{"compound": "Ta(CH3O)4(NH2) + NH3 → Ta(CH3O)3(NH2)2 + CH3OH (gas-phase protonolysis)", "method": "ωB97M-V//ωB97X-D3(BJ)", "remark": "this method missed its lab check on activation energies; the saddle lies below the separated products", "ΔH‡(298 K) relative to separated reactants on the singlet surface [kJ mol⁻¹]": 15.7}
{"compound": "amorphous ternary oxide containing gallium and zinc in a mole ratio of 2 to 1", "system": "H atom (neighbours Ga at 1.58 Å (which has 4 O), Zn at 1.90 Å (3 O); nearest O at 2.49 and 2.65 Å) at interstitial H (charge -1; as H on metal; nearest metals Ga at 1.6 Å, Zn at 1.9 Å, Ga at 3.0 Å, Ga at 3.3 Å and Ga at 3.6 Å)", "method": "LAK on r2SCAN geometries", "remark": "such values missed their lab check, which had only other elements; a learned potential made the glass; usually not the lowest form at this charge; includes a lasting rearrangement of the glass", "²H quadrupole coupling constant C_Q [MHz]": 0.067, "asymmetry η_Q of the quadrupole coupling tensor": 0.42}
{"compound": "EtOH adsorbed on bare rutile GeO2(110)", "system": "intact molecule, surface coverage 0.93 nm^-2", "method": "ωB97M-V//r2SCAN+rVV10", "remark": "depends on the slab's thickness", "adsorption energy (negative if bound) [eV]": -1.89}
{"compound": "P21/c HfO2 with 12.5% of the cations replaced by Ce", "system": "ε_xx = ε_yy = -2% referred to the polar phase's (001) plane, this phase's own lowest-energy orientation, one SQS realization, Hf28Ce4O64", "method": "DFT-LDA", "remark": "not checked against measurements; the monoclinic phase is strongly distorted", "energy above the polar Pca2_1 film [meV per formula unit]": -3.2}
{"compound": "a single H adatom on bare α-quartz SiO2(0001), closed by siloxane bridges", "method": "transition-state theory on PBEsol", "remark": "the same calculation in r2SCAN+rVV10 missed its lab check on barriers; the search for paths was incomplete; the prefactor is assumed, and may be tenfold off; only a scale, as the barrier is under 3 kT", "adatom hop rate per path along the easy diffusion direction at 25 °C [s⁻¹]": 5.7e+12, "adatom hop rate per path along the easy diffusion direction at 100 °C [s⁻¹]": 7.3e+12, "adatom hop rate per path along the easy diffusion direction at 250 °C [s⁻¹]": 1e+13, "adatom hop rate per path along the easy diffusion direction at 400 °C [s⁻¹]": 1.4e+13}
{"compound": "ruthenium(0001) carrying a quarter monolayer of oxygen in hcp hollows, (2×2)", "system": "band of the bend of CH bonded to two C and Pt (mixed with the C-C stretch of CH bonded to two C and Pt; the 3rd highest in wavenumber of 7 such; 2 modes per cell) at the reacting site after the step Pt(MeCp)Me3 → Pt(MeCp)Me2* + Me*, slab model with a cell area of 1.0 nm²", "method": "rev-vdW-DF2", "remark": "such values missed their lab check in r2SCAN+rVV10; the product may have lower forms", "mean harmonic wavenumber weighted by IR intensity [cm⁻¹]": 1029}
{"compound": "P substituting for Al at the coincidence interface of IrAl(110) with O-terminated α-quartz SiO2(0001)", "system": "one solute atom per 1.27 nm², matched at 10:6 surface cells, rotated by 0°, SiO2 strained by 1.4% and -0.6%", "method": "DFT (PBEsol)", "remark": "not checked against measurements; an idealized interface, with no sites tried inside the SiO2; the partner has distorted", "minimum segregation energy over all sites, relative to a substitutional site in bulk IrAl (negative if bound) [eV]": -2.53}
{"compound": "cubic ordered In0.25Al0.75As", "space_group": "P-43m", "system": "Na-on-Al substitution, ordered alloy, under the most favorable growth conditions for the defect, Δμ_Na = -0.92 eV and Δμ_Al = -1.14 eV relative to the elemental phases", "method": "r2SCAN with HSE06 band edges + a polaron self-interaction correction", "remark": "not converged with the cell's size; not checked against measurements", "formation energy at the VBM for charge state -1 [eV]": 2.98}
{"compound": "CH2CH2I on CO-precovered Rh(111) (9.9 CO/nm²)", "system": "periodic surface cell of 1.01 square nanometres", "method": "optB88-vdW//rev-vdW-DF2", "remark": "the same calculation in rev-vdW-DF2 missed its lab check on clean surfaces", "formation energy relative to CH4(g), HI(g) and H2(g) [eV]": 1.50}
{"compound": "slab model of the orthorhombic Pca21 ZrO2 (001) surface (free-standing, 6 cation layers)", "system": "Ps ∥ c, 1×2, 2 OH⁻ added on the face the polarization points toward and 2 H⁺ on the opposite face, 1 Al for Zr with 1 F for O per 53 Å² cell, dopants in the first cation layer at the face the polarization points toward", "method": "one-shot HSE06 on r2SCAN+rVV10 orbitals and geometries", "remark": "the same calculation in r2SCAN+rVV10 missed its lab check; includes a rearrangement of a face with the dopants in the middle", "segregation energy E_seg relative to the slab centre (negative = favourable) [eV per Al]": -0.870}
{"compound": "the reaction Ti(CH3)Cl3* → Ti(CH2)Cl3* + H* on Al-terminated Al3Ti(110) precovered with 3.6 CH3CH(CH2)CH3 per nm²", "system": "1.4 nm² cell", "method": "harmonic transition-state theory on RPBE//rev-vdW-DF2", "remark": "a lower path may have been missed; may be too fast, as any rise to the separated fragments isn't counted", "base-10 logarithm of the reaction probability per incident gas molecule at 300 °C, if not blocked by the layer": -26.8}
{"compound": "BN", "space_group": "F-43m", "system": "Si on B's site next to a vacancy of B, charge 0, spin 1, about Cs symmetry", "method": "r2SCAN on HSE06 geometries", "total boron spin population [electrons]": -0.05, "total nitrogen spin population [electrons]": 2.05, "total silicon spin population [electrons]": 0.00}